First-principles data

crystal  symmetry  theory  result
HoMgIn  P-62m, hexagonal  DFT-r2SCAN  mean Bader charge on holmium atoms 1.38 e; mean Bader charge on magnesium atoms 1.37 e; mean Bader charge on indium atoms -2.75 e
AgCuInF₆  C2/c, monoclinic  r2SCAN+U  mean Bader charge on silver atoms 0.84 e; mean Bader charge on copper atoms 1.44 e; mean Bader charge on indium atoms 2.18 e; mean Bader charge on fluorine atoms -0.74 e
delafossite copper(I) ferrite  R-3m, rhombohedral  r2SCAN+U  mean Bader charge on copper atoms 0.61 e; mean Bader charge on iron atoms 1.91 e; mean Bader charge on oxygen atoms -1.26 e
Ni6In2AlSn3  Pmm2  DFT-r2SCAN  mean Bader charge on nickel atoms -0.51 e; mean Bader charge on indium atoms 0.33 e; mean Bader charge on aluminum atoms 1.43 e; mean Bader charge on tin atoms 0.33 e
Ba₃Ru₂O₉  R-3c, rhombohedral  DFT-r2SCAN  mean Bader charge on barium atoms 1.64 e; mean Bader charge on ruthenium atoms 2.15 e; mean Bader charge on oxygen atoms -1.03 e
Ba2Ag4Zn3In  P-4m2  DFT-r2SCAN  mean Bader charge on barium atoms 1.28 e; mean Bader charge on silver atoms -0.61 e; mean Bader charge on zinc atoms -0.03 e; mean Bader charge on indium atoms -0.01 e
ordered Hf₀.₂₅Zr₀.₇₅Rh  P4/mmm, tetragonal  DFT-r2SCAN  mean Bader charge on hafnium atoms 1.63 e; mean Bader charge on zirconium atoms 1.56 e; mean Bader charge on rhodium atoms -1.58 e
C₈H₈EuNO₉  P-1, triclinic  r2SCAN+rVV10  mean Bader charge on nitrogen atoms -0.74 e; mean Bader charge on hydrogen atoms 0.39 e; mean Bader charge on europium atoms 2.24 e; mean Bader charge on carbon atoms 0.76 e; mean Bader charge on oxygen atoms -1.19 e
MoRhPd₂  P4mm, tetragonal  DFT-r2SCAN  mean Bader charge on molybdenum atoms 0.79 e; mean Bader charge on rhodium atoms -0.33 e; mean Bader charge on palladium atoms -0.23 e
C₁₆H₈Br₄I₃S₁₂  P-1, triclinic  r2SCAN+rVV10  mean Bader charge on carbon atoms -0.22 e; mean Bader charge on hydrogen atoms 0.09 e; mean Bader charge on sulfur atoms 0.27 e; mean Bader charge on iodine atoms -0.22 e; mean Bader charge on bromine atoms 0.06 e
CaMoSiO₅  C2/c, monoclinic  r2SCAN+U  mean Bader charge on calcium atoms 1.65 e; mean Bader charge on molybdenum atoms 2.41 e; mean Bader charge on silicon atoms 3.31 e; mean Bader charge on oxygen atoms -1.48 e
Pd2CuGa6  P-3m1  DFT-r2SCAN  mean Bader charge on palladium atoms -0.94 e; mean Bader charge on copper atoms -0.50 e; mean Bader charge on gallium atoms 0.40 e
YBe₂B₄O₈(BO₃)  Pna2₁, orthorhombic  DFT-r2SCAN  mean Bader charge on yttrium atoms 2.35 e; mean Bader charge on beryllium atoms 1.76 e; mean Bader charge on boron atoms 2.43 e; mean Bader charge on oxygen atoms -1.64 e
La2RhPdZn  P21/m  DFT-r2SCAN  mean Bader charge on lanthanum atoms 1.32 e; mean Bader charge on rhodium atoms -1.25 e; mean Bader charge on palladium atoms -1.33 e; mean Bader charge on zinc atoms -0.07 e
KBaUS₄  I4mm, tetragonal  r2SCAN+rVV10  mean Bader charge on potassium atoms 0.85 e; mean Bader charge on barium atoms 1.55 e; mean Bader charge on uranium atoms 2.14 e; mean Bader charge on sulfur atoms -1.13 e
GdCo₃Ga₂  P6/mmm, hexagonal  DFT-r2SCAN  mean Bader charge on gadolinium atoms 1.50 e; mean Bader charge on cobalt atoms -0.41 e; mean Bader charge on gallium atoms -0.14 e
TaCoAs  Pnma, orthorhombic  DFT-r2SCAN  mean Bader charge on tantalum atoms 1.20 e; mean Bader charge on cobalt atoms -0.18 e; mean Bader charge on arsenic atoms -1.02 e
MoIrPt2  Pmm2  DFT-r2SCAN  mean Bader charge on molybdenum atoms 1.08 e; mean Bader charge on iridium atoms -0.36 e; mean Bader charge on platinum atoms -0.36 e
HfTiZn  I4mm, tetragonal  DFT-r2SCAN  mean Bader charge on hafnium atoms 0.27 e; mean Bader charge on titanium atoms 0.88 e; mean Bader charge on zinc atoms -1.14 e
commensurate CDW 1T-tantalum(IV) selenide  P-1, triclinic  r2SCAN+rVV10  mean Bader charge on tantalum atoms 1.66 e; mean Bader charge on selenium atoms -0.83 e
Sm₂CoGe₂  C2/m, monoclinic  DFT-r2SCAN  mean Bader charge on samarium atoms 1.36 e; mean Bader charge on cobalt atoms -0.37 e; mean Bader charge on germanium atoms -1.18 e
FeMoSbO₆  P4₂nm, tetragonal  r2SCAN+U  mean Bader charge on iron atoms 1.55 e; mean Bader charge on molybdenum atoms 2.70 e; mean Bader charge on antimony atoms 3.07 e; mean Bader charge on oxygen atoms -1.22 e
CaPdGaGe₂  I4mm, tetragonal  DFT-r2SCAN  mean Bader charge on calcium atoms 1.44 e; mean Bader charge on palladium atoms -0.90 e; mean Bader charge on gallium atoms -0.06 e; mean Bader charge on germanium atoms -0.24 e
CaRhIrGe₂  I-4m2, tetragonal  DFT-r2SCAN  mean Bader charge on calcium atoms 1.44 e; mean Bader charge on rhodium atoms -0.56 e; mean Bader charge on iridium atoms -0.95 e; mean Bader charge on germanium atoms 0.03 e
FrAm₂Ta₃O₁₀  P4/mmm, tetragonal  DFT-r2SCAN  mean Bader charge on francium atoms 0.91 e; mean Bader charge on americium atoms 1.72 e; mean Bader charge on tantalum atoms 2.91 e; mean Bader charge on oxygen atoms -1.31 e
CrVTe4  C2/m  r2SCAN+rVV10  mean Bader charge on chromium atoms 0.93 e; mean Bader charge on vanadium atoms 1.14 e; mean Bader charge on tellurium atoms -0.52 e
WMo3Te4Se4  P3m1  r2SCAN+rVV10  mean Bader charge on tungsten atoms 1.21 e; mean Bader charge on molybdenum atoms 0.79 e; mean Bader charge on tellurium atoms -0.31 e; mean Bader charge on selenium atoms -0.58 e
C₄H₁₁N₂O₆P  P2₁, monoclinic  r2SCAN+rVV10  mean Bader charge on carbon atoms 0.98 e; mean Bader charge on hydrogen atoms 0.29 e; mean Bader charge on phosphorus atoms 3.67 e; mean Bader charge on oxygen atoms -1.38 e; mean Bader charge on nitrogen atoms -1.26 e
LaPd₂Si₃  I4/mmm, tetragonal  DFT-r2SCAN  mean Bader charge on lanthanum atoms 1.56 e; mean Bader charge on palladium atoms -0.97 e; mean Bader charge on silicon atoms 0.13 e
PdPt₄Zn₅  P4/mmm, tetragonal  DFT-r2SCAN  mean Bader charge on palladium atoms -0.45 e; mean Bader charge on platinum atoms -0.68 e; mean Bader charge on zinc atoms 0.63 e
Li₂PdF₆  P4₂/mnm, tetragonal  DFT-r2SCAN  mean Bader charge on lithium atoms 0.92 e; mean Bader charge on palladium atoms 1.91 e; mean Bader charge on fluorine atoms -0.63 e
CsSrPuCl₆  P-31c, trigonal  r2SCAN+U  mean Bader charge on cesium atoms 0.91 e; mean Bader charge on strontium atoms 1.64 e; mean Bader charge on plutonium atoms 2.07 e; mean Bader charge on chlorine atoms -0.77 e